DFT results

Task: estimate the HSE06-D3(BJ)//r²SCAN+rVV10 result for the ligand transfer F* + HBr → Br* + HF, which hands Br to a top Si atom (originally bonded to 3 O and 1 F) on SiO₂(101) (α-cristobalite) with 4.9 F nm⁻² (periodic surface cell, 1.63 nm² in area) (remark: not checked against measurements).
Answer: binding energy of the reactant on the surface before reaction (negative if bound) -0.25 eV, energy of reaction between the separated reactants and the separated products 0.45 eV, reaction energy before product desorption, relative to the separated reactants 0.30 eV and E_des of the gaseous product 0.15 eV